ilmenite zinc tin trioxide, tin-site beryllium, sublattice concentration 1/8 by r²SCAN -> a-axis length 5.197 Å, lattice parameter c 14.30 Å, doped-site bond distance d_avg, averaged over the 6 nearest neighbours 2.297 Å, volume change per atom -2.159 %